According to HSE06, LiLaCu2O5 in P-1 has a theoretical direct band gap of 1.81 eV.